crystal & space group & theory & mean Lu-site bond distance (CN = 6) [Å] \\
\hline
Sc$_{6}$Lu$_{2}$InS$_{3}$ & C2/m & r²SCAN & 3.345 \\
M'-type lutetium orthotantalate & - & r²SCAN & 2.270 \\